Compound & Case & Theory & Remark & Quadrupole coupling C_Q of ⁷¹Ga [MHz] \\
\hline
low-density amorphous InGaZnO$_4$ (4.75 g/cm³) & Ga atom (bonded to 5 O; 3.78 Å from the defect) at interstitial H (charge +1; as a hydroxyl; nearest metals Ga at 2.4 Å, In at 2.6 Å, Zn at 2.8 Å, Ga at 3.2 Å and Zn at 3.3 Å) & LAK on r2SCAN geometries & such values missed their lab check; a learned potential made the glass & -7.1 \\